Computed values

We ran DD-RSH-CAM with spin-orbit coupling on calcium zinc oxide (Ca₄ZnO₅) (space group R-3m, rhombohedral) and found that its theoretical difference between the lowest direct and fundamental band gaps (E_dir − Eg) in DD-RSH-CAM is 0.02 eV.
We ran r²SCAN on the (105) surface of iron aluminum silicide (Fe₅AlSi₄) (space group P4/mmm, tetragonal) (NSP calculation) and found that its E_surf is 2.3 J/m^2.
When tungsten molybdenum antimonide (W₂₄Mo₇Sb) (space group Fm-3m, cubic) is calculated with r²SCAN, the mean atomic volume is 16 Å^3/atom.
We ran r²SCAN on MgZrN2 (space group I41/amd) and found that its mean linear thermal expansion coefficient at room temperature within the full quasi-harmonic approximation (r2SCAN) is 10.2 10⁻⁶/K and its percentage of the positive CTE contribution offset by negative-Grüneisen modes at room temperature (r2SCAN) is 0.00 %.
When silver mercury gallium telluride (AgHg₂GaTe₄) (space group I-4, tetragonal) is calculated with r2SCAN+rVV10, the formation energy is -0.2 eV per atom.
When the Y-Co-Ni compound YCoNi₄ (space group Cmmm, orthorhombic) is calculated with r²SCAN, the mean atomic volume is 13 Å^3/atom.
When scandium manganese gallium germanide (ScMn₆GaGe₅) (space group P-6m2, hexagonal) is calculated with r²SCAN, the highest magnetic moment on any atom is 2.54 μ_B, the magnetic polarization J is 0.00 T, the absolute spin polarisation at the Fermi level is 0.00 % and the min(E_non-FM) − EFM is -10 meV per magnetic atom.
We ran r²SCAN on the Ti-Co-In compound Ti₃Co₂In₃ (space group P-62m, hexagonal) and found that its mean atomic volume is 17 Å^3/atom.
When calcium bismuth iron sulfide (Ca₂BiFeS₅) (space group Pnma, orthorhombic) is calculated with r2SCAN+rVV10, the highest magnetic moment on any atom is 3.39 μ_B, the magnetic polarization J is 0.00 T and the min(E_non-FM) − EFM is -34 meV per magnetic atom.
When hafnium nickel arsenide (HfNiAs) (space group Pnma, orthorhombic) is calculated with HSE, the theoretical band-gap energy is 0.0 eV.
We ran r2SCAN+rVV10 on magnesium cadmium zinc sulfide (MgCd₂ZnS₄) (space group I-42m, tetragonal) and found that its mean atomic volume is 23 Å^3/atom.
We ran HSE on La₂Si₃O₉ (space group C2/c, monoclinic) and found that its theoretical minimum vertical gap between the valence and conduction bands is 6.88 eV, its crystallographic density Dx is 3.83 g cm⁻³ and its energy relative to competing phases is 66 meV/atom.